First-principles data

When NbMnCo₂ (Fm3̄m) is calculated with r²SCAN, the ρ × λ is 13.8 10⁻¹⁶ Ω m², the ρλ along the best axis is 13.8 10⁻¹⁶ Ω m², the ρ × λ (worst-case axis) is 13.8 10⁻¹⁶ Ω m² and the current spin polarization (I_maj − I_min)/(I_maj + I_min) is 81 %.
When LiTiO₂ (I4₁/amd) is calculated with r²SCAN, the ρ × λ is 22.0 10⁻¹⁶ Ω m², the ρλ along the best axis is 17.6 10⁻¹⁶ Ω m², the ρ × λ (worst-case axis) is 44.2 10⁻¹⁶ Ω m² and the current spin polarization (I_maj − I_min)/(I_maj + I_min) is 0.00 %.